DFT results

WC run on BeCd5Te6 (R3) (remark: doubtful: it includes the strain energy of another functional's geometry) finished: formation energy = -0.34 eV/atom